Computed values

With r2SCAN+DMFT at 600 K with no U on the anions, we obtain for BiCrMoO6 (Pna21) (double counting: following, bands: r2scan, kelvin: 600, wavelength: 633) a theoretical paramagnetic bandgap Eg in the dynamical mean-field theory optics calculation of 1.5 eV, a 633 nm optical reflectivity within DMFT of 28 %, an absorption coefficient at a wavelength of 633 nm from dynamical mean-field theory of 10.8 per μm, a DMFT absorption onset (α = 5 μm⁻¹) in the insulating state of 1.7 eV and a DMFT-calculated solar absorptivity of the insulator at a film thickness of 200 nm of 51 %.
With PBEsol, we obtain for Lu4As3Se (Cmmm) a mass per unit volume of 9.49 g cm⁻³, an energy relative to competing phases of -1 meV atom⁻¹ and a D(EF) of 0.19 per eV per atom.
With r2SCAN, we obtain for MgCd4Ge2Te4Se3 (P3m1) an ion-clamped dielectric constant (r²SCAN) of 11.04.
Calculations on Cs3RbPb2Ge2 (C2) with r2SCAN+rVV10 yield a formation energy from the elements of -0.33 eV/atom.